DFT results

CdFr₂H₄ (#139) by SOGGA => mean electron effective mass 0.28 m_e
Ba4SeTe3 (Pmmm) by BLYP (remark: doubtful) => mean electron effective mass 0.41 m_e